Mg4IrZn (I4/m, tetragonal), Au_Ir, 1/10 substitution / mBEEF / density of states within about 0.4 eV of the Fermi energy: 0.407 states/eV per atom
Rb2CrCl4 (I4/mmm), (100) surface, 12.4 Å film / r2SCAN+rVV10 / density of states within about 0.2 eV of the Fermi energy: 0.102 states/eV per atom / degree of spin polarisation around E_F: 100 % / max. atomic spin moment m_s: 3.669 μ_B
perovskite scandium chromite, neutral V_O (site 2 of 2), 40-atom host supercell / r2SCAN meta-GGA (remark: not the ground state) / mean outward relaxation of the nearest neighbours around the defect: -0.016 Å / maximum host-atom displacement: 0.115 Å
MgSc5Ni4(110) slab (P4/mmm, tetragonal), d_slab = 4.5 Å / DFT (PBEsol) / density of states within about 0.2 eV of the Fermi energy: 0.887 states/eV per atom
Sc2CuSi3 (Fmmm, orthorhombic), Zn_Cu, 1/6 substitution / r2SCAN-L (remark: doubtful: it includes the strain energy of another functional's geometry) / substitutional energy: 0.64 eV
tilasite (CaMgAsO4F), Ge_As, 1/4 substitution / DFT (PBEsol) / total magnetization of the cell: 1 μ_B / max. atomic spin moment m_s: 0.391 μ_B
AlB3N4 (P-43m) / N12 / computed largest spacing between adjacent energy levels near the Fermi level: 3.863 eV / computed HOMO-LUMO gap: 3.863 eV
U2Fe2Sn (P4/mbm) / SOGGA / computed energy gap: 0.00 eV